Computed values

Compound & Symmetry & Theory & Result \\
\hline
RbSe3S & P-1 & r²SCAN+rVV10 & electron effective mass at 4° from the b axis 0.29 m_0; electron effective mass at 3° from c* 1.5 m_0; effective mass m$_n$* for electrons 5° away from the a axis 6.7 m_0 \\
Na$_2$CoO$_3$ & C2/m & r²SCAN+U & effective electron mass in the b direction 1.7 m_0; effective mass m$_n$* for electrons 8° away from [101] 2.2 m_0; effective mass m$_n$* for electrons 3° away from [10$\bar{1}$] 6.8 m_0 \\
C12H15Cl2CoN4O & P-1 & r²SCAN+rVV10 & effective mass m$_n$* for electrons 7° away from the a axis 3.6 m_0; electron effective mass at 8° from the b axis 8.6 m_0 \\
K5CuSb2 & R-3m & r²SCAN+rVV10 & conduction-band effective mass parallel to the ab plane 0.24 m_0; electron effective mass along the c axis 0.22 m_0 \\